Compound; Space group; System; Method; Remark; Defect formation enthalpy ΔH_f [eV]
VZn₃; No. 221; neutral zinc antisite on the vanadium site (Zn_V), 32-atom cell, V-rich; WC; doubtful: it includes the strain energy of another functional's geometry; 1.34
cubic lithium sulfide; -; neutral sulfur monovacancy (V_S), 48-atom cell, S-rich; PET-OMat-S (machine-learned potential); -; 4.89
cubic strontium disilicide; -; neutral interstitial silicon (Siᵢ), 24-atom cell, Si-rich; PET-MAD-S 1.6 (machine-learned potential); -; 2.48
Ba₂SrHf₃O₉; No. 10; neutral oxygen monovacancy (V_O) (site 3 of 4), 30-atom cell, from the pure elements; MACE-MPA-0 (machine-learned potential); -; 6.56